1. orthorhombic Ni2GeSi (No. 26), +3% (001) biaxial strain: DFT-PBEsol longest Ni–neighbour distance in the first coordination sphere 2.850 Å, strain perpendicular to the (001) plane -2.562 %